Computed values

r²SCAN+rVV10 predicts that La2NiS [C2/m] has a ρ of 6.02 g cm⁻³, an atomisation energy per atom of 5.33 eV per atom and a density of states at the Fermi energy of 0.541 per eV per atom.

r²SCAN+rVV10 gives SbAsS3 [Pnma, #62] a ρ of 4.10 g cm⁻³, an energy relative to competing phases of 51 meV atom⁻¹ and an atomisation energy per atom of 3.21 eV per atom. In experiments on SbAsS3 (getchellite, P21/c), the density is 3.92 g/cm³ (measured specific gravity).

r²SCAN+rVV10 predicts that magnesium thioaluminate [R-3m, #166] has a ρ of 2.39 g cm⁻³, an energy relative to competing phases of 38 meV atom⁻¹ and an atomisation energy per atom of 4.46 eV per atom.

DFT-r2SCAN predicts that the cadmium zinc sulfide CdZn3S4 [P-43m, #215] has a ρ of 4.33 g cm⁻³, an energy relative to competing phases of 18 meV atom⁻¹ and an atomisation energy per atom of 3.08 eV per atom.